DFT results

Task: estimate the DFT (PBEsol) result for Ga5P2AsSb2 [R3m].
Answer: cell volume per atom 23.9 Å^3/atom

Q: What does DFT (r2SCAN) give for the platinum magnesium oxide Pt3MgO6 [Cmmm, orthorhombic]?
A: The mass density is 10.46 g cm⁻³, the nearest-neighbor distance averaged over all atoms is 2.013 Å, the unit-cell edge length a is 7.094 Å, the unit-cell parameter b is 9.910 Å, the c-axis length is 3.187 Å and the ⟨dNN⟩ (Mg site, 8-fold coordination) is 2.282 Å.